Simulation summary

| formula | case | theory | remark | energy of the 0/-1 charge transition level above the valence-band maximum of silicon [eV] |
|---|---|---|---|---|
| nitrided SiO2 on Si(110) | Si dangling bond (backed by three Si, a centre of the Pb family) near the interface, 0.8 Å into the Si from interface 1 | TASK | one site in one model; the same calculation in HSE06 failed its lab check | 0.70 |